spiroffite-type Co<sub>2</sub>Te<sub>3</sub>O<sub>8</sub>, (110) surface; DFT-r2SCAN; γ<sub>surf</sub>: 0.4 J/m²
Ge3 Te4 (R-3m, no. 166), (10-17) surface; DFT-r2SCAN; γ<sub>surf</sub>: 0.1 J/m²
Be1 Eu1 Gd2 O5 (P2<sub>1</sub>/c, no. 14), (001) surface; DFT-r2SCAN (remark: may be polar); γ<sub>surf</sub>: 1.2 J/m²
tetragonal double perovskite Sr<sub>2</sub>GaSbO<sub>6</sub>, (001) surface; DFT-r2SCAN; γ<sub>surf</sub>: 1.3 J/m²
Hf1 N4 Zr2 (Pnma, no. 62), (100) surface; DFT-r2SCAN; γ<sub>surf</sub>: 1.7 J/m²
Ba3SiS5 (Pnma), (210) surface; DFT-r2SCAN; γ<sub>surf</sub>: 0.5 J/m²
Fe3 Ni3 Pt2 (Pmmm, no. 47), (001) surface; DFT-r2SCAN; γ<sub>surf</sub>: 2.5 J/m²
Al2 Mo3 Nb3 (R32, no. 155), (10-11) surface; DFT-r2SCAN; γ<sub>surf</sub>: 2.6 J/m²
Sn1 Ta2 W1 (P4<sub>2</sub>/mmc, no. 131), (201) surface; DFT-r2SCAN; γ<sub>surf</sub>: 2.5 J/m²
TeSe4 (Cc), (100) surface; r2SCAN+rVV10; γ<sub>surf</sub>: 0.1 J/m²
TiMnAs (P-62m), (21-31) surface; r2SCAN+rVV10; γ<sub>surf</sub>: 1.8 J/m²
Al1 Ta1 Zn2 (P4/mmm, no. 123), (001) surface; DFT-r2SCAN; γ<sub>surf</sub>: 2.0 J/m²
C4 F12 S2 (P2<sub>1</sub>/c, no. 14), (011) surface; r2SCAN+rVV10; γ<sub>surf</sub>: 0.1 J/m²
Cd1 Na2 Te2 (Ibam, no. 72), (010) surface; DFT-r2SCAN; γ<sub>surf</sub>: 0.2 J/m²
Er5Ge3C (P63/mcm), (10-10) surface; DFT-r2SCAN; γ<sub>surf</sub>: 1.4 J/m²
Au1 Ga3 Sc4 (Pm, no. 6), (001) surface; r2SCAN+rVV10; γ<sub>surf</sub>: 1.3 J/m²